Q: What does scalar-relativistic Hartree-Fock give for an isolated neutral Ca–Ag atom pair (lowest-lying state found, measured from the free-atom dissociation limit) (remark: not checked against measurements)?
A: The interatomic potential at 1.2 Å is 57.97 eV, the interatomic potential at 1.3 Å is 39.49 eV, the interatomic potential at 1.4 Å is 27.21 eV, the interatomic potential at 1.5 Å is 18.85 eV, the interatomic potential at 1.6 Å is 13.19 eV and the interatomic potential at 1.8 Å is 6.628 eV.

Task: estimate the scalar-relativistic CCSD(T) result for an isolated neutral Si–Zr atom pair (lowest-lying state found, measured from the free-atom dissociation limit) (remark: not checked against measurements).
Answer: interatomic potential at 2 Å -1.511 eV and interatomic potential at 2.2 Å -2.433 eV

Task: estimate the scalar-relativistic MP2 result for an isolated neutral S–Ca atom pair (lowest-lying state found, measured from the free-atom dissociation limit) (remark: not checked against measurements; less sure, as one determinant describes the pair poorly).
Answer: interatomic potential at 1.3 Å 23.67 eV

Q: What does scalar-relativistic LDA give for an isolated neutral Br–Re atom pair (lowest-lying state found, measured from the free-atom dissociation limit) (remark: not checked against measurements)?
A: The interatomic potential at 0.8 Å is 535.2 eV, the interatomic potential at 0.9 Å is 329.5 eV and the interatomic potential at 1 Å is 206.6 eV.

Q: What does scalar-relativistic CCSD(T) give for an isolated neutral Ne–Ru atom pair (lowest-lying state found, measured from the free-atom dissociation limit) (remark: not checked against measurements)?
A: The interatomic potential at 0.25 Å is 5125.6 eV, the interatomic potential at 0.3 Å is 3335.0 eV, the interatomic potential at 0.35 Å is 2281.9 eV, the interatomic potential at 0.4 Å is 1629.7 eV, the interatomic potential at 0.45 Å is 1195.2 eV and the interatomic potential at 0.5 Å is 877.9 eV.

Task: estimate the scalar-relativistic Hartree-Fock result for an isolated pair of neutral H and Mo atoms (lowest electronic state found, relative to the separate atoms) (remark: not checked against measurements).
Answer: interatomic potential at 0.6 Å 64.75 eV, interatomic potential at 0.7 Å 38.23 eV, interatomic potential at 0.8 Å 23.19 eV, interatomic potential at 0.9 Å 14.22 eV, interatomic potential at 1 Å 8.601 eV and interatomic potential at 1.1 Å 4.957 eV

Q: What does scalar-relativistic MP2 give for an isolated pair of neutral Zn and Hg atoms (lowest electronic state found, relative to the separate atoms) (remark: not checked against measurements)?
A: The interatomic potential at 2.4 Å is 0.438 eV, the interatomic potential at 2.6 Å is 0.145 eV and the interatomic potential at 2.8 Å is 0.015 eV.

Q: What does scalar-relativistic r²SCAN give for an isolated neutral Y–Ta atom pair (lowest-lying state found, measured from the free-atom dissociation limit) (remark: not checked against measurements; lacks spin-orbit coupling, which matters here)?
A: The interatomic potential at 1.1 Å is 138.4 eV, the interatomic potential at 1.2 Å is 87.89 eV, the interatomic potential at 1.3 Å is 56.00 eV, the interatomic potential at 1.4 Å is 34.90 eV, the interatomic potential at 1.5 Å is 21.03 eV and the interatomic potential at 1.6 Å is 12.07 eV.

Task: estimate the scalar-relativistic PBE0 result for an isolated neutral B–Si atom pair (lowest-lying state found, measured from the free-atom dissociation limit) (remark: not checked against measurements).
Answer: interatomic potential at 0.3 Å 794.8 eV, interatomic potential at 0.35 Å 561.8 eV, interatomic potential at 0.4 Å 403.2 eV, interatomic potential at 0.45 Å 294.0 eV, interatomic potential at 0.5 Å 218.0 eV and interatomic potential at 0.6 Å 126.3 eV

Task: estimate the scalar-relativistic Hartree-Fock result for an isolated pair of neutral Ne and Pb atoms (lowest electronic state found, relative to the separate atoms) (remark: not checked against measurements; lacks spin-orbit coupling, which matters here).
Answer: interatomic potential at 0.9 Å 170.5 eV, interatomic potential at 1 Å 111.1 eV, interatomic potential at 1.1 Å 71.21 eV, interatomic potential at 1.2 Å 45.62 eV, interatomic potential at 1.3 Å 29.40 eV and interatomic potential at 1.4 Å 19.13 eV

Task: estimate the scalar-relativistic PBE0 result for an isolated neutral Be–Si atom pair (lowest-lying state found, measured from the free-atom dissociation limit) (remark: not checked against measurements).
Answer: interatomic potential at 0.25 Å 930.4 eV, interatomic potential at 0.3 Å 658.8 eV, interatomic potential at 0.35 Å 474.7 eV, interatomic potential at 0.4 Å 346.1 eV, interatomic potential at 0.45 Å 255.4 eV and interatomic potential at 0.5 Å 191.0 eV

Q: What does scalar-relativistic Hartree-Fock give for an isolated neutral He–Cu atom pair (lowest-lying state found, measured from the free-atom dissociation limit) (remark: not checked against measurements)?
A: The interatomic potential at 1.2 Å is 4.097 eV, the interatomic potential at 1.3 Å is 2.828 eV, the interatomic potential at 1.4 Å is 2.054 eV, the interatomic potential at 1.5 Å is 1.569 eV, the interatomic potential at 1.6 Å is 1.252 eV and the interatomic potential at 1.8 Å is 0.878 eV.